Computed values

Task: estimate the DFT-r2SCAN result for Zr-doped InGaZnO₄ (R3m, 25% of In sites substituted, 3.1×10²¹ cm⁻³) (crystal with Ga and Zn in separate layers, periodic array of neutral dopants, at the undoped r2SCAN lattice, site symmetry 3m) (remark: not checked against measurements).
Answer: mean radius R_1 of the first coordination shell of Zr 2.140 Å, shortest distance from Zr to an atom in its first coordination shell 2.090 Å, maximum Zr–ligand bond length 2.190 Å, Zr off-center displacement 0.26 Å and ⟨d_NN⟩ of the replaced atom in the pure host 2.188 Å